{"formula": "W₄Si₃", "sg": "I-43d, No. 220", "xc": "r²SCAN", "formation energy [eV per atom]": 0.07}
{"formula": "Sr₄NiO₅", "sg": "C2/m, No. 12", "xc": "r²SCAN+U", "formation energy [eV per atom]": -2.65}
{"formula": "Mn₂AuAl", "sg": "F-43m, No. 216", "xc": "r²SCAN", "formation energy [eV per atom]": -0.28}
{"formula": "LiAgF₄", "sg": "C2/m, No. 12", "xc": "r²SCAN", "formation energy [eV per atom]": -1.89}
{"formula": "HfSn₂O₆", "sg": "Pbcn, No. 60", "xc": "r²SCAN+rVV10", "formation energy [eV per atom]": -2.56}
{"formula": "V₂MoO₈", "sg": "C2/m, No. 12", "xc": "r²SCAN", "formation energy [eV per atom]": -2.25}
{"formula": "CaBi₂O₆", "sg": "P4₂/mnm, No. 136", "xc": "r²SCAN", "formation energy [eV per atom]": -1.45}
{"formula": "Mn2CoZn", "sg": "P4mm", "xc": "r²SCAN", "formation energy [eV per atom]": -0.11}
{"formula": "InNbO3", "sg": "R-3", "xc": "r²SCAN", "formation energy [eV per atom]": -2.29}
{"formula": "Y₂Fe₂GaGe₂Si", "sg": "P1, No. 1", "xc": "r²SCAN", "formation energy [eV per atom]": -0.59}
{"formula": "Sr2MoO5", "sg": "Pnma", "xc": "r²SCAN", "formation energy [eV per atom]": -2.82}
{"formula": "Ca₂MnAl₃", "sg": "R-3m, No. 166", "xc": "r²SCAN", "formation energy [eV per atom]": -0.32}
{"formula": "Sn₂SbO₆", "sg": "P2₁, No. 4", "xc": "r²SCAN+rVV10", "formation energy [eV per atom]": -1.81}
{"formula": "WSi₃", "sg": "I4/mmm, No. 139", "xc": "r²SCAN", "formation energy [eV per atom]": -0.11}
{"formula": "Zn₂InCrS₅", "sg": "I4₁22, No. 98", "xc": "r²SCAN+rVV10", "formation energy [eV per atom]": -0.86}
{"formula": "La₂PdS₅", "sg": "Pnma, No. 62", "xc": "r²SCAN+rVV10", "formation energy [eV per atom]": -1.70}
{"formula": "AgScMoO₅", "sg": "C2/m, No. 12", "xc": "r²SCAN", "formation energy [eV per atom]": -2.29}
{"formula": "BaCoGaN₂", "sg": "P2₁/c, No. 14", "xc": "r²SCAN", "formation energy [eV per atom]": -0.11}
{"formula": "Ga₂TeF₄", "sg": "C2/c, No. 15", "xc": "r²SCAN+rVV10", "formation energy [eV per atom]": -2.27}
{"formula": "HoGaBr₆", "sg": "C2/m, No. 12", "xc": "r²SCAN+rVV10", "formation energy [eV per atom]": -1.51}
{"formula": "KCu₂Cl₄F", "sg": "P-1, No. 2", "xc": "r²SCAN", "formation energy [eV per atom]": -1.33}
{"formula": "Sc₂SnGe", "sg": "P2₁/m, No. 11", "xc": "r²SCAN", "formation energy [eV per atom]": -0.76}
{"formula": "Cs₃PrN₂", "sg": "Cmcm, No. 63", "xc": "r²SCAN", "formation energy [eV per atom]": -0.44}
{"formula": "La₂Zn₃P₄", "sg": "Pmc2₁, No. 26", "xc": "r²SCAN+rVV10", "formation energy [eV per atom]": -0.97}